alpha-quartz SiO2 (P3221), (0001) surface, 7.4 Å film | HSEsol | calculated energy gap: 5.09 eV; vs measured: bulk SiO2 (quartz, P3121): band gap = 9.0 eV (approximate)
zincblende cadmium(II) selenide(110) (F-43m, cubic), 6.6 Å thick film | HSE06@PBE | calculated energy gap: 2.20 eV; vs measured: bulk CdSe (zincblende, F-43m): band gap = 1.67 eV
wurtzite indium(III) nitride(10-10), 6.1 Å thick film | HSEsol | calculated energy gap: 1.36 eV; vs measured: bulk InN (wurtzite, P63mc): band gap = 0.69 eV (0 K)
tetragonal hafnium dioxide | DFT (LDA) | calculated energy gap: 4.43 eV; vs measured: HfO2 (phase not stated): band gap = 5.8 eV (approximate value)
wolframite-type scandium orthotantalate(010), 5.7 Å thick film | B3LYP | calculated energy gap: 6.00 eV
trisilicon tetranitride, (0001)-oriented film, t ≈ 7 Å, outermost N atoms replaced with P | DFT-PBEsol | calculated energy gap: 1.45 eV
trigonal lanthanum yttriate(11-20) (P3m1, trigonal), 3.8 Å thick film | DFT-PBE | calculated energy gap: 2.89 eV
orthorhombic scandium aluminum nitride (ScAlN2) (Pmn21, orthorhombic) | HSE03 | calculated energy gap: 2.20 eV